Simulation summary

| formula | symmetry | case | functional | result | observed |
|---|---|---|---|---|---|
| ZnS | P42/mnm | (001) surface, 3.8 Å film | DFT (PBEsol) | computed VBM–CBM gap 3.30 eV | bulk ZnS (phase not stated): band gap 3.68 eV (bulk, approximate value) |
| (11$\bar{2}$0) NbVN$_{2}$ surface | P3m1, no. 156 | thickness t = 9.2 Å | PET-OMat-S (machine-learned potential) | γ$_{surf}$ 1.20 J m-2 | - |
| (10$\bar{1}$0) ordered Sc$_{0.5}$Ga$_{0.5}$N surface | R$\bar{3}$m, no. 166 | thickness t = 5.4 Å | r2SCAN meta-GGA | E$_{vac}$ − E$_{VBM}$ 3.62 eV | - |
| Hf$_{3}$Ta$_{2}$C$_{5}$ | Immm, no. 71 | - | PET-OMat-S (machine-learned potential) | VRH shear modulus G 185.7 GPa; modulus of elasticity (Hill average) 450.2 GPa | - |
| CdHgSSe | R3m | (11-20) surface, 8.5 Å film | HSE03 | computed minimum direct band gap 1.698 eV | - |
| cuprite-type Ag$_{2}$O | - | P$_{\mathrm{O}}$ center, 1 out of 8 | DFT (PBEsol) | lattice parameter a 4.772 angstrom; average of the 4 shortest interatomic distances from the doping site 2.270 angstrom; atomic volume change ΔΩ/Ω$_{0}$ 4.393 % | - |
| (11$\bar{2}$0) ordered In$_{0.4}$Ga$_{0.4}$Al$_{0.2}$Sb surface | R3m, no. 160 | thickness t = 9.0 Å | HSE06 hybrid DFT | electron affinity (EA) 3.71 eV | - |
| AuGa | Pnma | (010) surface, 5.6 Å film | PET-OMat-S (machine-learned potential) | γ$_{surf}$ 0.68 J m-2 | - |